Relaxed structures from a DFT study of these cases:
- an O vacancy with added H near the interface of orthorhombic Hf0.5Zr0.5O2(100) on amorphous SiO2
- an O vacancy near the interface of orthorhombic Hf0.5Zr0.5O2(100) on amorphous SiO2

They can include metastable forms and reference structures, such as a clean host or a free molecule. Learned potentials proposed many of the starting structures, and made any amorphous part.

A periodic cell (HHf25O173Si37Zr25, charge +3), relaxed in r2SCAN:
261
Lattice="11.3069 0 0 0.0483 11.343 0 0 0 25.8547" pbc="T T T"
O 2.93 5.967 0.082
O 5.032 7.584 0.142
O 9.742 7.952 0.103
O 6.731 1.017 0.249
O 0.461 6.825 0.241
O 7.322 8.86 0.173
O 11.305 10.124 0.249
O 9.326 1.831 0.329
O 4.88 4.073 0.411
O 2.553 10.882 0.402
Hf 3.562 9.104 0.823
Zr 2.253 1.875 0.942
Zr 9.156 4.129 0.947
Hf 1.151 5.012 0.898
H 4.385 0.767 1.01
Hf 6.006 2.808 1.346
Zr 4.635 5.802 1.291
Hf 8.178 7.363 1.331
Zr 11.304 8.419 1.43
Zr 6.749 10.591 1.367
Hf 10.422 0.49 1.476
O 4.224 1.432 1.706
O 10.982 3.733 1.846
O 6.589 6.153 1.847
O 8.705 10.793 1.768
O 1.932 8.77 2.018
O 2.039 3.346 2.455
O 7.711 3.339 2.451
O 4.993 10.271 2.5
O 1.015 0.906 2.551
O 3.053 5.586 2.583
O 8.902 5.582 2.563
O 4.193 7.854 2.555
O 9.685 7.927 2.628
O 6.473 1.1 2.787
O 0.611 6.499 2.833
O 7.277 8.856 2.803
O 10.855 10.168 2.809
O 5.252 4.053 2.972
O 9.844 1.627 3.117
Zr 0.251 2.851 3.646
Zr 2.438 7.387 3.628
Zr 7.057 5.127 3.668
Zr 9.09 9.654 3.804
Zr 4.811 0.627 3.864
Hf 8.012 1.859 4.046
Hf 3.417 4.121 4.014
Hf 10.256 6.332 4.046
Hf 5.574 8.609 3.961
Hf 0.975 10.864 4.149
O 3.533 2.039 4.389
O 5.814 6.576 4.443
O 10.377 4.268 4.503
O 8.064 11.175 4.549
O 1.23 8.825 4.554
O 0.449 1.302 5.113
O 7.29 3.572 5.067
O 2.739 5.846 5.092
O 9.578 8.094 5.103
O 5.1 10.354 5.088
O 1.698 3.551 5.23
O 8.46 5.841 5.209
O 3.901 8.128 5.21
O 6.172 1.319 5.352
O 10.678 10.397 5.352
O 2.599 11.11 5.437
O 7.053 8.851 5.554
O 4.684 4.288 5.698
O 0.182 6.52 5.706
O 9.167 2.048 5.775
Zr 2.308 1.822 6.307
Zr 9.104 4.112 6.349
Zr 4.561 6.37 6.3
Zr 0.059 8.597 6.365
Zr 6.874 10.899 6.374
Hf 8.102 7.441 6.63
Hf 3.636 9.716 6.646
Hf 10.34 0.683 6.726
Hf 5.851 2.935 6.708
Hf 1.361 5.144 6.682
O 4.14 1.75 7.149
O 6.42 6.242 7.091
O 1.928 8.617 7.136
O 10.953 3.985 7.17
O 8.686 10.856 7.201
O 0.866 1.119 7.615
O 7.63 3.455 7.737
O 3.143 5.685 7.686
O 9.87 7.957 7.677
O 5.398 10.252 7.678
O 4.279 8.008 7.824
O 1.998 3.412 7.939
O 8.773 5.708 7.851
O 11.016 10.234 7.882
O 6.528 1.186 7.981
O 0.746 6.305 8.323
O 7.482 8.608 8.272
O 3.037 10.869 8.302
O 9.773 1.78 8.445
O 5.227 3.963 8.422
Zr 2.517 7.453 8.916
Zr 4.756 0.671 9.001
Zr 0.198 2.915 9.007
Zr 6.944 5.239 8.962
Zr 9.204 9.748 8.959
Hf 10.214 6.429 9.227
Hf 1.218 10.837 9.195
Hf 5.691 8.724 9.323
Hf 7.928 1.951 9.409
Hf 3.419 4.053 9.4
O 5.688 6.629 9.67
O 1.202 8.778 9.654
O 10.308 4.37 9.835
O 3.516 1.984 9.987
O 8.269 11.3 9.968
O 0.617 1.234 10.133
O 2.716 5.846 10.269
O 9.607 8.166 10.253
O 5.132 10.488 10.269
O 7.298 3.727 10.431
O 8.411 5.994 10.42
O 10.709 10.398 10.408
O 3.893 8.223 10.519
O 6.179 1.476 10.641
O 1.607 3.563 10.646
O 7.046 8.976 10.903
O 11.314 6.558 11.037
O 4.662 4.322 11.059
O 2.256 10.851 11.12
O 9.157 2.22 11.173
Zr 9.035 4.3 11.548
Zr 4.438 6.431 11.479
Zr 0.149 8.681 11.496
Zr 2.178 1.562 11.562
Hf 10.018 0.429 11.728
Zr 6.744 10.977 11.718
Hf 1.229 5.285 11.912
Hf 8.245 7.586 11.873
Hf 5.895 3.068 12.169
O 6.375 6.427 12.157
O 1.862 8.232 12.28
Hf 3.363 9.543 12.37
O 10.866 4.003 12.546
O 0.287 1.498 12.636
O 8.47 11.117 12.607
O 3.018 5.818 12.871
O 9.902 8.207 12.906
O 3.486 0.959 12.971
O 8.771 5.841 13.018
O 10.993 10.345 12.986
O 5.199 10.394 13.121
O 6.092 1.283 13.16
O 7.444 3.85 13.247
O 4.608 7.796 13.181
O 1.891 3.288 13.302
Si 0.276 2.882 13.462
O 7.28 8.351 13.515
O 4.515 3.42 13.593
Si 6.101 7.293 13.582
Si 4.81 0.506 13.825
O 0.809 5.873 13.814
Si 10.357 9.289 14.068
Si 7.807 5.191 14.187
O 2.701 9.879 14.199
Si 3.156 3.504 14.436
Si 2.291 6.13 14.375
O 6.484 6.079 14.624
O 0.336 8.7 14.826
O 11.006 2.656 14.896
O 2.89 4.884 15.218
O 2.578 7.456 15.215
Si 1.892 8.93 15.225
O 9.223 9.603 15.165
O 4.757 0.657 15.439
O 2.85 2.322 15.493
O 8.688 4.983 15.507
O 0.365 0.259 16.005
Si 11.045 1.725 16.228
Si 4.085 1.808 16.408
O 9.549 7.339 16.446
O 9.495 1.526 16.631
O 5.035 3.131 16.56
Si 9.424 5.757 16.749
Si 9.239 8.924 16.661
O 1.81 9.539 16.733
O 10.811 4.98 17.057
Si 0.569 10.478 17.192
O 0.543 2.593 17.324
O 7.481 3.04 17.338
O 7.813 9.112 17.447
O 10.479 9.656 17.426
Si 6.025 3.554 17.776
O 3.651 1.363 17.907
Si 8.683 2.137 17.887
Si 11.082 3.775 18.126
O 8.636 5.564 18.125
O 6.087 5.132 18.157
O 0.889 11.298 18.553
O 8.059 0.918 18.73
O 9.728 3.072 18.714
Si 7.098 8.883 18.911
Si 7.331 5.779 19.015
O 5.537 2.721 19.076
O 5.481 9.066 19.159
O 0.686 4.28 19.334
O 7.3 7.346 19.333
Si 4.231 1.819 19.372
O 1.302 6.863 19.667
O 7.818 9.911 19.932
Si 8.45 0.025 20.012
Si 0.312 10.893 20.01
O 0.518 9.308 20.089
O 10.078 11.244 20.122
O 4.672 0.509 20.186
O 3.268 2.633 20.416
O 7.471 4.981 20.411
Si 1.154 5.405 20.353
O 3.088 8.728 20.366
Si 1.568 8.2 20.544
Si 4.694 8.78 20.563
O 2.599 5.072 20.978
O 1 0.319 21.216
O 5.068 4.338 21.245
O 7.977 0.818 21.319
O 5.195 7.407 21.281
Si 3.555 3.88 21.436
O 0.128 5.521 21.617
Si 6.593 4.559 21.69
O 5.063 9.885 21.702
Si 4.68 0.11 21.755
O 1.157 7.89 22.098
O 7.203 3.203 22.308
O 3.273 0.336 22.48
Si 7.224 1.605 22.463
Si 1.693 0.535 22.631
O 5.735 0.995 22.606
O 6.548 5.749 22.804
Si 0.456 6.592 22.781
Si 5.503 6.983 22.804
O 3.36 3.621 23.045
O 1.391 2.015 23.234
O 4.124 6.615 23.569
O 10.433 6.808 23.681
O 6.188 8.207 23.666
O 8.071 1.339 23.838
O 1.606 6.078 23.805
O 1.231 10.812 23.773
Si 2.509 2.799 24.129
Si 2.844 6.822 24.528
O 3.319 1.758 25.067
O 2.677 8.363 25.052
Si 5.954 8.644 25.17
Si 7.941 1.824 25.334
Si 10.232 6.474 25.254
Si 1.177 10.965 25.357
O 1.805 3.557 25.476
O 10.717 4.845 25.557
O 7.456 3.347 25.696
O 5.237 10.045 25.659
O 0.575 1.109 25.849
O 8.648 5.894 25.777

A periodic cell (HHf25O173Si37Zr25, charge +2, net moment 1 μB), relaxed in r2SCAN:
261
Lattice="11.3069 0 0 0.0483 11.343 0 0 0 25.8547" pbc="T T T"
O 2.923 5.978 0.096
O 9.721 7.955 0.076
O 6.747 1.014 0.243
O 0.443 6.827 0.243
O 5.03 7.596 0.158
O 7.319 8.852 0.192
O 11.269 10.161 0.183
O 9.329 1.85 0.314
O 4.877 4.068 0.415
O 2.526 10.873 0.41
H 4.387 0.798 0.902
Hf 1.143 5.034 0.948
Hf 3.579 9.121 0.858
Zr 2.25 1.89 0.957
Zr 9.152 4.127 0.955
Zr 4.64 5.8 1.294
Hf 6.003 2.8 1.358
Hf 8.192 7.369 1.362
Zr 11.295 8.483 1.356
Zr 6.781 10.594 1.365
Hf 10.431 0.535 1.478
O 4.236 1.424 1.637
O 10.97 3.711 1.841
O 8.748 10.774 1.784
O 6.592 6.156 1.852
O 1.919 8.637 1.94
O 5.077 10.196 2.445
O 0.965 0.991 2.513
O 7.707 3.332 2.455
O 2.035 3.366 2.461
O 3.084 5.577 2.59
O 8.899 5.595 2.573
O 4.192 7.849 2.577
O 9.752 7.94 2.615
O 6.436 1.08 2.781
O 0.63 6.369 2.85
O 7.335 8.821 2.839
O 10.952 10.2 2.777
O 5.255 4.038 2.978
O 9.804 1.629 3.122
Zr 2.441 7.374 3.628
Zr 0.237 2.856 3.654
Zr 7.055 5.121 3.674
Zr 4.687 0.555 3.8
Zr 9.188 9.696 3.78
Hf 7.962 1.834 4.049
Hf 3.414 4.112 4.026
Hf 10.268 6.33 4.043
Hf 5.594 8.599 3.961
Hf 1.14 10.901 4.082
O 3.502 2.041 4.41
O 5.812 6.554 4.446
O 10.352 4.269 4.51
O 1.258 8.83 4.523
O 8.059 11.142 4.543
O 0.477 1.297 5.078
O 7.279 3.561 5.071
O 2.741 5.84 5.098
O 9.562 8.105 5.089
O 5.059 10.333 5.068
O 1.675 3.567 5.236
O 8.457 5.839 5.216
O 3.915 8.104 5.233
O 10.716 10.399 5.316
O 6.15 1.298 5.363
O 6.992 8.828 5.609
O 2.527 11.124 5.649
O 4.678 4.276 5.711
O 0.185 6.535 5.706
O 9.164 2.035 5.768
Zr 2.304 1.831 6.32
Zr 9.098 4.1 6.34
Zr 4.562 6.361 6.304
Zr 0.064 8.628 6.327
Zr 6.857 10.892 6.351
Hf 8.103 7.441 6.625
Hf 10.35 0.663 6.685
Hf 5.845 2.908 6.702
Hf 1.355 5.15 6.68
Hf 3.632 9.697 6.655
O 6.42 6.239 7.101
O 1.922 8.586 7.139
O 4.131 1.751 7.184
O 10.944 3.986 7.17
O 8.682 10.844 7.184
O 0.844 1.135 7.622
O 7.622 3.446 7.736
O 3.137 5.677 7.691
O 9.882 7.96 7.663
O 5.395 10.244 7.68
O 1.987 3.414 7.95
O 8.771 5.705 7.853
O 4.274 7.993 7.853
O 11.024 10.234 7.866
O 6.523 1.174 7.994
O 0.743 6.287 8.34
O 7.492 8.591 8.3
O 9.764 1.768 8.437
O 5.226 3.963 8.43
O 3.051 10.833 8.367
Zr 2.507 7.444 8.915
Zr 9.208 9.748 8.938
Zr 4.748 0.658 9.005
Zr 0.183 2.905 8.997
Zr 6.938 5.233 8.953
Hf 10.207 6.431 9.215
Hf 1.215 10.837 9.19
Hf 5.691 8.717 9.324
Hf 7.926 1.942 9.396
Hf 3.417 4.047 9.394
O 5.687 6.622 9.684
O 1.198 8.777 9.658
O 10.3 4.368 9.833
O 3.514 1.979 10
O 8.267 11.29 9.971
O 0.614 1.23 10.139
O 2.717 5.838 10.274
O 9.602 8.167 10.251
O 5.138 10.478 10.281
O 7.294 3.719 10.432
O 8.406 5.992 10.42
O 10.705 10.395 10.399
O 3.889 8.217 10.541
O 6.178 1.47 10.653
O 1.598 3.559 10.652
O 7.033 8.966 10.927
O 11.308 6.557 11.037
O 4.658 4.313 11.068
O 2.246 10.847 11.139
O 9.159 2.217 11.167
Zr 9.034 4.296 11.536
Zr 4.442 6.422 11.482
Zr 0.143 8.68 11.486
Zr 2.173 1.562 11.562
Hf 10.013 0.428 11.716
Zr 6.742 10.972 11.72
Hf 1.225 5.283 11.902
Hf 8.241 7.58 11.868
Hf 5.895 3.06 12.162
O 6.378 6.413 12.167
O 1.849 8.229 12.291
Hf 3.359 9.531 12.357
O 10.863 4.003 12.542
O 0.277 1.496 12.643
O 8.471 11.119 12.61
O 3.01 5.816 12.87
O 9.897 8.205 12.906
O 3.482 0.973 12.981
O 8.774 5.834 13.017
O 10.991 10.344 12.98
O 5.186 10.392 13.124
O 6.089 1.279 13.17
O 4.61 7.78 13.194
O 1.888 3.286 13.303
O 7.446 3.838 13.251
Si 0.273 2.885 13.456
O 7.284 8.334 13.53
O 4.519 3.424 13.601
Si 6.104 7.279 13.589
Si 4.802 0.505 13.825
O 0.799 5.868 13.812
Si 10.35 9.291 14.058
Si 7.81 5.181 14.182
O 2.7 9.874 14.197
Si 3.155 3.507 14.43
Si 2.281 6.129 14.369
O 6.488 6.064 14.632
O 0.324 8.71 14.834
O 11.01 2.674 14.898
O 2.885 4.886 15.216
O 2.56 7.453 15.22
Si 1.885 8.932 15.219
O 9.216 9.608 15.159
O 4.751 0.656 15.443
O 2.849 2.331 15.499
O 8.694 4.98 15.506
O 0.362 0.27 15.997
Si 11.05 1.739 16.223
Si 4.084 1.811 16.407
O 9.541 7.344 16.449
O 9.501 1.541 16.63
O 5.041 3.13 16.561
Si 9.423 5.761 16.744
Si 9.231 8.931 16.653
O 1.801 9.546 16.73
O 10.814 4.992 17.062
Si 0.56 10.486 17.181
O 0.546 2.604 17.324
O 7.485 3.045 17.348
O 7.805 9.121 17.441
O 10.468 9.668 17.421
Si 6.026 3.557 17.776
O 3.651 1.375 17.91
Si 8.692 2.145 17.891
Si 11.089 3.786 18.127
O 8.634 5.564 18.12
O 6.085 5.137 18.153
O 0.874 11.316 18.539
O 8.076 0.92 18.73
O 9.736 3.081 18.718
Si 7.095 8.889 18.907
Si 7.33 5.783 19.009
O 5.539 2.729 19.078
O 5.481 9.069 19.171
O 0.695 4.292 19.333
O 7.3 7.351 19.322
Si 4.233 1.827 19.376
O 1.31 6.872 19.674
O 7.823 9.913 19.927
Si 8.456 0.026 20.014
Si 0.32 10.908 20.004
O 0.54 9.325 20.071
O 10.082 11.239 20.14
O 4.681 0.514 20.18
O 3.274 2.637 20.425
O 7.469 4.992 20.408
Si 1.167 5.411 20.359
O 3.095 8.728 20.394
Si 1.57 8.209 20.553
Si 4.703 8.786 20.583
O 2.615 5.078 20.972
O 1.015 0.344 21.195
O 7.972 0.818 21.315
O 5.075 4.333 21.256
O 5.209 7.415 21.299
Si 3.559 3.883 21.451
O 0.144 5.52 21.623
Si 6.6 4.565 21.693
O 5.075 9.9 21.71
Si 4.685 0.125 21.753
O 1.125 7.908 22.096
O 7.226 3.212 22.295
O 3.275 0.359 22.462
Si 7.231 1.615 22.462
Si 1.697 0.568 22.619
O 5.736 1.02 22.6
O 6.559 5.75 22.808
Si 0.457 6.597 22.791
Si 5.511 6.984 22.825
O 3.357 3.634 23.056
O 1.385 2.048 23.212
O 4.136 6.608 23.585
O 10.427 6.788 23.682
O 6.202 8.203 23.681
O 8.077 1.349 23.831
O 1.622 6.106 23.801
O 1.238 10.839 23.751
Si 2.494 2.814 24.143
Si 2.854 6.841 24.548
O 3.29 1.741 25.047
O 2.705 8.385 25.049
Si 5.952 8.652 25.184
Si 7.94 1.837 25.329
Si 10.224 6.463 25.262
Si 1.176 10.995 25.337
O 1.813 3.572 25.494
O 10.717 4.841 25.57
O 5.246 10.061 25.635
O 7.447 3.354 25.693
O 0.581 1.135 25.828
O 8.646 5.889 25.791

A periodic cell (HHf25O173Si37Zr25, charge +3), relaxed in r2SCAN:
261
Lattice="11.3069 0 0 0.0483 11.343 0 0 0 25.8547" pbc="T T T"
O 5.308 4.577 0.028
O 2.994 5.874 0.013
O 4.975 7.665 0.144
O 9.746 7.911 0.086
O 6.777 1.049 0.211
O 9.34 1.907 0.203
O 7.293 8.909 0.154
O 11.19 10.142 0.197
O 2.498 10.9 0.154
O 0.432 6.715 0.323
Hf 1.207 4.861 0.764
Hf 3.522 9.191 0.791
Zr 9.142 4.126 0.924
Hf 5.874 2.857 1.024
Zr 2.194 1.546 1.201
Hf 8.137 7.407 1.307
Zr 6.635 10.626 1.332
Hf 10.271 0.514 1.402
Zr 4.512 5.982 1.413
Zr 11.27 8.411 1.433
O 8.587 10.865 1.788
O 10.977 3.934 1.876
O 6.513 6.29 1.86
O 1.899 8.864 1.963
O 7.489 3.387 2.27
O 4.999 10.142 2.432
O 0.573 1.111 2.468
O 2.029 3.188 2.465
O 2.729 5.599 2.475
O 8.828 5.607 2.543
O 4.099 7.787 2.534
O 5.939 1.285 2.596
O 4.971 4.162 2.591
O 9.589 8.007 2.6
O 2.82 0.288 2.746
O 7.252 8.871 2.779
O 10.848 10.213 2.755
O 0.48 6.832 2.95
O 9.587 1.806 2.988
Zr 0.079 2.909 3.641
Zr 6.992 5.175 3.584
Zr 2.327 7.466 3.645
Zr 9.08 9.748 3.762
Zr 4.49 0.562 3.881
Hf 7.772 1.889 3.93
Hf 5.565 8.619 3.928
Hf 3.289 4.168 3.961
Hf 10.148 6.424 4.048
Hf 1.117 10.984 3.974
O 5.719 6.568 4.376
O 7.866 11.214 4.392
O 3.566 2.21 4.524
O 10.279 4.373 4.494
O 1.292 9.009 4.554
O 7.173 3.604 4.941
O 0.451 1.339 5.016
O 2.672 5.902 5.033
O 9.505 8.173 5.082
O 5.031 10.343 5.058
O 1.573 3.641 5.176
O 8.337 5.897 5.172
O 3.865 8.155 5.201
O 6.08 1.346 5.333
O 10.631 10.484 5.253
O 6.966 8.867 5.531
O 2.61 11.242 5.486
O 9.083 2.085 5.626
O 4.64 4.37 5.602
O 0.127 6.632 5.681
Zr 2.247 1.923 6.289
Zr 9.019 4.138 6.286
Zr 4.501 6.41 6.263
Zr 11.302 8.731 6.3
Zr 6.789 10.952 6.32
Hf 10.275 0.737 6.62
Hf 5.743 2.972 6.64
Hf 1.27 5.226 6.643
Hf 8.044 7.497 6.614
Hf 3.568 9.746 6.627
O 10.864 4.041 7.118
O 6.354 6.321 7.068
O 1.854 8.665 7.117
O 8.628 10.896 7.098
O 4.061 1.838 7.186
O 0.78 1.19 7.559
O 7.532 3.502 7.645
O 3.063 5.744 7.628
O 9.833 8.022 7.641
O 5.333 10.3 7.645
O 8.713 5.756 7.812
O 4.209 8.057 7.829
O 10.958 10.31 7.821
O 6.46 1.229 7.95
O 1.919 3.48 7.907
O 0.687 6.334 8.313
O 7.432 8.667 8.252
O 2.984 10.914 8.3
O 9.69 1.841 8.357
O 5.156 4.047 8.367
Zr 6.883 5.281 8.914
Zr 2.454 7.492 8.89
Zr 9.152 9.805 8.904
Zr 4.7 0.711 8.977
Zr 0.127 2.958 8.96
Hf 10.152 6.488 9.188
Hf 1.159 10.896 9.152
Hf 5.637 8.768 9.304
Hf 7.868 1.985 9.352
Hf 3.363 4.091 9.374
O 1.151 8.839 9.62
O 5.652 6.676 9.655
O 10.262 4.421 9.797
O 8.189 11.334 9.897
O 3.469 2.031 9.972
O 0.567 1.288 10.098
O 2.684 5.885 10.238
O 9.553 8.229 10.219
O 5.082 10.528 10.251
O 7.263 3.764 10.376
O 8.367 6.039 10.39
O 10.652 10.458 10.366
O 3.848 8.261 10.52
O 6.13 1.52 10.623
O 1.554 3.611 10.621
O 6.985 9.008 10.897
O 4.624 4.35 11.032
O 11.271 6.612 10.999
O 9.13 2.255 11.109
O 2.203 10.898 11.106
Zr 2.144 1.604 11.538
Zr 9.002 4.336 11.501
Zr 4.414 6.465 11.458
Zr 0.106 8.736 11.451
Hf 9.994 0.484 11.702
Zr 6.695 11.017 11.689
Hf 8.21 7.625 11.848
Hf 1.186 5.339 11.876
Hf 5.866 3.104 12.145
O 6.35 6.442 12.144
O 1.807 8.283 12.263
Hf 3.321 9.576 12.341
O 10.838 4.041 12.526
O 0.254 1.547 12.62
O 8.436 11.164 12.553
O 2.976 5.867 12.836
O 9.885 8.239 12.879
O 3.449 1.016 12.965
O 8.758 5.873 12.986
O 10.964 10.386 12.959
O 6.051 1.319 13.148
O 5.154 10.434 13.097
O 7.438 3.874 13.211
O 4.59 7.813 13.174
O 1.896 3.32 13.275
Si 0.278 2.937 13.437
O 7.258 8.371 13.501
O 4.518 3.477 13.594
Si 6.084 7.306 13.57
Si 4.769 0.541 13.815
O 0.777 5.907 13.792
Si 10.354 9.314 14.038
Si 7.813 5.209 14.161
O 2.689 9.914 14.19
Si 2.261 6.172 14.345
Si 3.151 3.547 14.422
O 6.495 6.096 14.613
O 0.33 8.752 14.82
O 11.109 2.717 14.906
O 2.872 4.932 15.189
O 2.552 7.491 15.2
Si 1.886 8.973 15.226
O 9.23 9.593 15.155
O 4.721 0.674 15.437
O 2.883 2.395 15.524
O 8.71 4.976 15.475
O 0.416 0.292 16.045
Si 11.146 1.783 16.228
Si 4.089 1.82 16.443
O 9.605 7.305 16.46
O 9.587 1.638 16.605
Si 9.293 8.896 16.635
O 5.112 3.073 16.66
Si 9.461 5.718 16.73
O 1.813 9.565 16.749
O 10.863 4.968 17.056
Si 0.578 10.504 17.231
O 0.658 2.624 17.337
O 7.86 9.057 17.398
O 10.499 9.655 17.432
O 7.544 2.923 17.528
O 3.62 1.375 17.947
Si 6.078 3.433 17.911
Si 8.845 2.103 17.955
Si 11.193 3.797 18.145
O 8.664 5.452 18.094
O 6.134 5.008 18.311
O 0.83 11.332 18.612
O 8.433 0.769 18.743
O 9.872 3.066 18.777
Si 7.246 8.796 18.882
Si 7.422 5.694 19.061
O 5.629 8.947 19.118
O 5.573 2.551 19.181
O 0.821 4.327 19.329
O 7.46 7.269 19.324
Si 4.224 1.7 19.443
O 1.604 6.817 19.802
O 8.028 9.785 19.894
Si 0.48 10.912 20.139
Si 8.691 11.239 20.071
O 4.55 0.305 20.173
O 0.836 9.348 20.164
Si 1.273 5.364 20.445
O 7.582 4.974 20.507
O 3.33 8.677 20.531
O 10.236 11.12 20.474
O 3.382 2.498 20.615
Si 4.942 8.662 20.565
Si 1.798 8.178 20.66
O 7.91 0.705 21.247
O 5.127 4.338 21.221
O 1.253 0.429 21.262
O 2.573 4.858 21.256
O 5.405 7.272 21.277
Si 3.684 3.767 21.602
O 0.139 5.573 21.6
O 5.505 9.777 21.612
Si 6.646 4.501 21.723
Si 4.832 11.224 21.72
O 1.272 7.874 22.183
O 7.214 3.108 22.294
Si 7.206 1.506 22.407
O 5.679 0.964 22.539
O 3.459 10.998 22.529
Si 1.957 0.3 22.705
Si 0.485 6.589 22.809
Si 5.562 6.903 22.835
O 6.538 5.603 22.94
O 3.752 3.532 23.257
O 4.119 6.625 23.514
O 2.194 1.62 23.628
O 10.463 6.815 23.698
O 6.237 8.121 23.695
O 1.06 10.73 23.681
O 8.06 1.207 23.768
O 1.605 6.013 23.842
Si 3.064 2.703 24.466
Si 2.857 6.796 24.511
H 5.755 4.766 25.044
O 2.639 8.312 25.067
Si 5.93 8.674 25.15
Si 7.954 1.817 25.224
Si 10.251 6.417 25.263
Si 1.033 10.964 25.261
O 10.704 4.753 25.447
O 7.43 3.337 25.491
O 1.975 3.375 25.513
O 5.212 10.094 25.556
O 0.558 1.115 25.832
O 4.013 2.107 25.759
O 8.65 5.861 25.785
